Crystal & Symmetry & Case & Functional & Remark & Result & lab value \\
\hline
Mn2PdO6 & C2/m, no. 12 & T/K = 600 & r²SCAN+U+rVV10 & - & lattice thermal conductivity 42 W/(m K); isotopically pure lattice thermal conductivity 43 W/(m K); lattice thermal conductivity in 100 nm grains 26 W/(m K); lattice thermal diffusivity 12 mm²/s; isochoric heat capacity 3.47 MJ/(m³ K); heat capacity weighted anharmonic linewidth percent of frequency 0.74 & - \\
stannite Cu2HgSiTe4 & I-42m, no. 121 & T/K = 300 & r²SCAN+rVV10 & - & lattice thermal conductivity (a) 2.8 W/(m K); lattice thermal conductivity (b) 2.8 W/(m K); lattice thermal conductivity (c) 2.0 W/(m K) & - \\
K6MnSe4 & P63mc & at 300 K & r²SCAN+rVV10 & - & lattice thermal conductivity 0.98 W/(m K); isotopically pure lattice thermal conductivity 0.99 W/(m K); lattice thermal conductivity in 100 nm grains 0.79 W/(m K); lattice thermal diffusivity 0.79 mm²/s; isochoric heat capacity 1.25 MJ/(m³ K); heat capacity weighted anharmonic linewidth percent of frequency 2.5 & - \\
Nd4Si3S12 & R3c & at 300 K & r2SCAN & - & lattice thermal conductivity 0.54 W/(m K); isotopically pure lattice thermal conductivity 0.54 W/(m K); lattice thermal conductivity in 100 nm grains 0.50 W/(m K); lattice thermal diffusivity 0.33 mm²/s; isochoric heat capacity 1.62 MJ/(m³ K); heat capacity weighted anharmonic linewidth percent of frequency 3.5 & - \\
BaTm2O4 & Pnma, no. 62 & T/K = 600 & r2SCAN & - & lattice thermal conductivity (a) 2.8 W/(m K); lattice thermal conductivity (b) 5.3 W/(m K); lattice thermal conductivity (c) 2.5 W/(m K) & - \\
Ba5Ti2N6 & P-1 & at 600 K & r2SCAN & - & lattice thermal conductivity (a) 0.77 W/(m K); lattice thermal conductivity (b) 0.93 W/(m K); lattice thermal conductivity (c) 0.97 W/(m K) & - \\
NaY3SiS7 & P6_3, no. 173 & T/K = 300 & r2SCAN & - & lattice thermal conductivity 2.0 W/(m K); isotopically pure lattice thermal conductivity 2.0 W/(m K); lattice thermal conductivity in 100 nm grains 1.5 W/(m K); lattice thermal diffusivity 1.1 mm²/s; isochoric heat capacity 1.80 MJ/(m³ K); heat capacity weighted anharmonic linewidth percent of frequency 1.8 & - \\
La2ScRhO6 & P21/c & at 600 K & r2SCAN & - & lattice thermal conductivity 2.6 W/(m K); isotopically pure lattice thermal conductivity 2.6 W/(m K); lattice thermal conductivity in 100 nm grains 2.0 W/(m K); lattice thermal diffusivity 0.85 mm²/s; isochoric heat capacity 3.04 MJ/(m³ K); heat capacity weighted anharmonic linewidth percent of frequency 4.9 & - \\
perovskite sodium magnesium fluoride & Pnma, no. 62 & T/K = 300 & r2SCAN & - & lattice thermal conductivity (a) 3.6 W/(m K); lattice thermal conductivity (b) 3.9 W/(m K); lattice thermal conductivity (c) 3.9 W/(m K) & - \\
Sm2Be2GeO7 & P-42_1m, no. 113 & T/K = 300 & r2SCAN & - & lattice thermal conductivity (a) 6.5 W/(m K); lattice thermal conductivity (b) 6.5 W/(m K); lattice thermal conductivity (c) 8.0 W/(m K) & - \\
calcium thioaluminate (CaAl2S4) & Fddd, no. 70 & T/K = 600 & r2SCAN & - & lattice thermal conductivity 1.4 W/(m K); isotopically pure lattice thermal conductivity 1.4 W/(m K); lattice thermal conductivity in 100 nm grains 1.3 W/(m K); lattice thermal diffusivity 0.78 mm²/s; isochoric heat capacity 1.82 MJ/(m³ K); heat capacity weighted anharmonic linewidth percent of frequency 3.8 & - \\
CaIn2O4 & Pnma & at 300 K & r2SCAN & - & lattice thermal conductivity (a) 2.3 W/(m K); lattice thermal conductivity (b) 5.6 W/(m K); lattice thermal conductivity (c) 2.4 W/(m K) & - \\
Al8C3N4 & R-3m & at 600 K & r2SCAN & metallic, and in good metals electrons carry most of the heat; the lattice part leaves out scattering by electrons, so may be too high & lattice thermal conductivity 22 W/(m K); isotopically pure lattice thermal conductivity 22 W/(m K); lattice thermal conductivity in 100 nm grains 15 W/(m K); lattice thermal diffusivity 6.6 mm²/s; isochoric heat capacity 3.31 MJ/(m³ K); heat capacity weighted anharmonic linewidth percent of frequency 1.3 & - \\
strontium zinc oxide (SrZnO2) & R-3m, no. 166 & T/K = 300 & r2SCAN & - & lattice thermal conductivity 12 W/(m K); isotopically pure lattice thermal conductivity 12 W/(m K); lattice thermal conductivity in 100 nm grains 7.2 W/(m K); lattice thermal diffusivity 6.3 mm²/s; isochoric heat capacity 1.85 MJ/(m³ K); heat capacity weighted anharmonic linewidth percent of frequency 2.0 & - \\
SrZrGeO5 & C2/c, no. 15 & T/K = 300 & r2SCAN & - & lattice thermal conductivity 2.2 W/(m K); isotopically pure lattice thermal conductivity 2.3 W/(m K); lattice thermal conductivity in 100 nm grains 2.0 W/(m K); lattice thermal diffusivity 1.0 mm²/s; isochoric heat capacity 2.25 MJ/(m³ K); heat capacity weighted anharmonic linewidth percent of frequency 4.3 & - \\
Sr5P8 & C2/m, no. 12 & T/K = 300 & r²SCAN+rVV10 & - & lattice thermal conductivity 2.8 W/(m K); isotopically pure lattice thermal conductivity 2.9 W/(m K); lattice thermal conductivity in 100 nm grains 2.0 W/(m K); lattice thermal diffusivity 1.9 mm²/s; isochoric heat capacity 1.46 MJ/(m³ K); heat capacity weighted anharmonic linewidth percent of frequency 1.8 & - \\
β-gallium selenide & P6_3/mmc, no. 194 & T/K = 300 & r²SCAN+rVV10 & - & lattice thermal conductivity 18 W/(m K); isotopically pure lattice thermal conductivity 19 W/(m K); lattice thermal conductivity in 100 nm grains 8.0 W/(m K); lattice thermal diffusivity 11 mm²/s; isochoric heat capacity 1.59 MJ/(m³ K); heat capacity weighted anharmonic linewidth percent of frequency 0.70 & GaSe (phase not stated): thermal conductivity = 9 W/(m K) (in the basal plane) \\
α-calcium pyrophosphate & - & T/K = 300 & r2SCAN & - & lattice thermal conductivity (a) 1.3 W/(m K); lattice thermal conductivity (b) 1.3 W/(m K); lattice thermal conductivity (c) 1.4 W/(m K) & - \\
LaBiSnO6 & P-31c & at 600 K & r2SCAN & - & lattice thermal conductivity (a) 3.5 W/(m K); lattice thermal conductivity (b) 3.5 W/(m K); lattice thermal conductivity (c) 2.6 W/(m K) & - \\
PbNi(SeO3)2 & Cmc2_1, no. 36 & T/K = 300 & r²SCAN+U & - & lattice thermal conductivity (a) 1.7 W/(m K); lattice thermal conductivity (b) 1.3 W/(m K); lattice thermal conductivity (c) 0.64 W/(m K) & - \\
ZnBeSe2 & P-4m2, no. 115 & T/K = 600 & r2SCAN & - & lattice thermal conductivity (a) 11 W/(m K); lattice thermal conductivity (b) 11 W/(m K); lattice thermal conductivity (c) 8.1 W/(m K) & - \\
SrCuInSe3 & P2_1/m, no. 11 & T/K = 300 & r²SCAN+rVV10 & - & lattice thermal conductivity (a) 1.1 W/(m K); lattice thermal conductivity (b) 1.9 W/(m K); lattice thermal conductivity (c) 1.3 W/(m K) & - \\
Ce3ZnAlS7 & P63 & at 300 K & r2SCAN & - & lattice thermal conductivity 1.6 W/(m K); isotopically pure lattice thermal conductivity 1.6 W/(m K); lattice thermal conductivity in 100 nm grains 1.2 W/(m K); lattice thermal diffusivity 0.99 mm²/s; isochoric heat capacity 1.65 MJ/(m³ K); heat capacity weighted anharmonic linewidth percent of frequency 1.9 & - \\
PrScO3 & Pnma & at 300 K & r2SCAN & - & lattice thermal conductivity 5.6 W/(m K); isotopically pure lattice thermal conductivity 5.6 W/(m K); lattice thermal conductivity in 100 nm grains 3.3 W/(m K); lattice thermal diffusivity 2.2 mm²/s; isochoric heat capacity 2.53 MJ/(m³ K); heat capacity weighted anharmonic linewidth percent of frequency 2.4 & - \\